Calculated properties

1. rhombohedral lanthanum aluminate (R-3c), Mg–N complex (MgAl–NO), in its lowest form at each charge: HSE (remark: rough, as the host's stress is far from linear; not checked against measurements) pressure coefficient of the (+3/+2) transition level relative to the valence band maximum -3 meV/GPa, rate of change with pressure of EC − ET for the (+3/+2) level -6 meV/GPa
2. alpha-quartz silica, Ga–N complex (GaSi–NO), in its lowest form at each charge: HSE (remark: depends on the cell's size; its two charges lie on unlike sites or axes; not checked against measurements) pressure coefficient of the (+1/0) transition level relative to the valence band maximum 131 meV/GPa, rate of change with pressure of EC − ET for the (+1/0) level -26 meV/GPa